{"formula": "Y2MgFeC(001) surface", "sg": "P4/mmm", "case": "half a layer of MgFe termination above Y2C", "xc": "r²SCAN", "moment within spheres of topmost atoms (Fe) [μB]": 2.44}
{"formula": "C15 TaCo2", "sg": "Fd-3m", "case": "(110) surface, ending in half a plane of Co over TaCo", "xc": "r²SCAN", "moment within spheres of topmost atoms (Co) [μB]": 1.89}
{"formula": "Cs3TiCl6", "sg": "C2/c", "case": "(100) surface, ending in half a plane of TiCl2 over Cl", "xc": "r2SCAN+U+rVV10", "moment within spheres of topmost atoms (Ti) [μB]": 0.79}
{"formula": "Mn3WO6(01-12) surface", "sg": "R-3", "case": "MnO2 termination above Mn", "xc": "r2SCAN+U", "moment within spheres of topmost atoms (Mn) [μB]": 3.93}
{"formula": "V4SiSe4S4(210) surface", "sg": "F-43m", "case": "Se (out of VSe) termination above S (out of SeS2), V, SeS (out of SeS2), V (out of VSe) and Si", "xc": "r²SCAN", "moment within spheres of topmost atoms (V) [μB]": 0.84}
{"formula": "V2SiO5(011) surface", "sg": "Fddd", "case": "half a layer of V termination above O", "xc": "r2SCAN+U", "moment within spheres of topmost atoms (V) [μB]": 1.32}
{"formula": "RbGd2CuS4(100) surface", "sg": "Cmcm", "case": "RbGd2CuS4 termination above RbGd2CuS4", "xc": "r²SCAN", "moment within spheres of topmost atoms (Gd) [μB]": 6.94}
{"formula": "C9H4MnN2O4", "sg": "P21/c", "case": "(10-2) surface, ending in OH over H", "xc": "r2SCAN+rVV10", "moment within spheres of topmost atoms (Mn) [μB]": 4.07}
{"formula": "CaMn(CO3)2", "sg": "R-3", "case": "(0001) surface, ending in half a plane of Ca over CO3", "xc": "r2SCAN+U", "moment within spheres of topmost atoms (Mn) [μB]": 4.20}
{"formula": "SrFe2(P2O7)2(001) surface", "sg": "P-1", "case": "half a layer of SrFe termination above O", "xc": "r2SCAN+U", "moment within spheres of topmost atoms (Fe) [μB]": 3.82}
{"formula": "CoSn3", "sg": "Cmce", "case": "(100) surface, ending in 2 Sn over Co", "xc": "r²SCAN", "moment within spheres of topmost atoms (Co) [μB]": 1.45}
{"formula": "CoSn2(110) surface", "sg": "I4/mcm", "case": "half a layer of Sn termination above Sn", "xc": "r²SCAN", "moment within spheres of topmost atoms (Co) [μB]": 1.23}
{"formula": "CsMnI3(10-10) surface", "sg": "P6_3/mmc", "case": "CsI termination above 2 I", "xc": "r2SCAN+U+rVV10", "moment within spheres of topmost atoms (Mn) [μB]": 4.60}
{"formula": "ScCrO3(001) surface", "sg": "Pnma", "case": "O termination above 2 O and Sc", "xc": "r2SCAN+U", "moment within spheres of topmost atoms (Cr) [μB]": 2.31}
{"formula": "Y4Mo4O11(010) surface", "sg": "Pbam", "case": "Y termination above Y and 4 O", "xc": "r2SCAN+U", "moment within spheres of topmost atoms (Mo) [μB]": 1.23}
{"formula": "Ce3CuGeS7(10-10) surface", "sg": "P6_3", "case": "S termination above S and Ce", "xc": "r²SCAN", "moment within spheres of topmost atoms (Ce) [μB]": 1.01}
{"formula": "Mn3As2(101) surface", "sg": "C2/m", "case": "As termination above As and 2 Mn", "xc": "r²SCAN", "moment within spheres of topmost atoms (Mn) [μB]": 4.10}
{"formula": "B2 FeCo(110) surface", "case": "FeCo termination above FeCo", "xc": "r²SCAN", "moment within spheres of topmost atoms (Fe) [μB]": 3.14, "moment within spheres of topmost atoms (Co) [μB]": 1.94}
{"formula": "Bi6RuO12(10-1) surface", "sg": "P-1", "case": "Bi termination above O and BiO", "xc": "r²SCAN", "moment within spheres of topmost atoms (Ru) [μB]": 1.11}
{"formula": "Bi2CoO3(SO4)", "sg": "Pbcm", "case": "(010) surface plane, half a layer of O termination above Co", "xc": "r2SCAN+U+rVV10", "moment within spheres of topmost atoms (Co) [μB]": 2.41}
{"formula": "PbYb2S4(102) surface", "sg": "Pnma", "case": "Pb2S termination above S", "xc": "r2SCAN+rVV10", "moment within spheres of topmost atoms (Yb) [μB]": 0.65}
{"formula": "rock-salt MnO(100) surface", "case": "MnO termination above MnO", "xc": "r2SCAN+U", "moment within spheres of topmost atoms (Mn) [μB]": 4.22}
{"formula": "Ni2MnGa(001) surface", "sg": "I4/mmm", "case": "half a layer of MnGa termination above 2 Ni", "xc": "r²SCAN", "moment within spheres of topmost atoms (Mn) [μB]": 4.01, "moment within spheres of topmost atoms (Ni) [μB]": 0.54}
{"formula": "AuBe5-type HfNi5(110) surface", "case": "half a layer of Ni termination above HfNi3", "xc": "r²SCAN", "moment within spheres of topmost atoms (Ni) [μB]": 0.55}
{"formula": "ScFe6Sn6(0001) surface", "sg": "P6/mmm", "case": "half a layer of Sn termination above Sn", "xc": "r²SCAN", "moment within spheres of topmost atoms (Fe) [μB]": 2.88}
{"formula": "Ni3(BO3)2", "sg": "Pnnm", "case": "(011) surface, ending in O over NiO", "xc": "r2SCAN+U", "moment within spheres of topmost atoms (Ni) [μB]": 1.63}
{"formula": "V6PtGa(110) surface", "sg": "Pm-3", "case": "half a layer of V termination above 2 V and PtGa", "xc": "r²SCAN", "moment within spheres of topmost atoms (V) [μB]": 1.38}
{"formula": "perovskite SmTiO3(100) surface", "case": "2 O termination above Sm", "xc": "r2SCAN+U", "remark": "4f moments left out", "moment within spheres of topmost atoms (Ti) [μB]": 0.54}
{"formula": "Sr2MnWO6(010) surface", "sg": "P2_1/c", "case": "O termination above O", "xc": "r2SCAN+U", "moment within spheres of topmost atoms (Mn) [μB]": 3.97}
{"formula": "Co3Pt5(100) surface", "sg": "P4/mmm", "case": "half a layer of Co2Pt2 termination above CoPt3", "xc": "r²SCAN", "moment within spheres of topmost atoms (Co) [μB]": 2.22, "moment within spheres of topmost atoms (Pt) [μB]": 0.16}
{"formula": "Sr5Co2N4(001) surface", "sg": "P4/ncc", "case": "4 Sr termination above 4 N", "xc": "r²SCAN", "remark": "The ionisation energy lies outside the usual range, so it may be wrong", "moment within spheres of topmost atoms (Co) [μB]": 1.59}
{"formula": "LaNiO3", "sg": "R-3c", "case": "(10-11) surface, ending in half a plane of LaO over O", "xc": "r²SCAN", "moment within spheres of topmost atoms (Ni) [μB]": 0.79}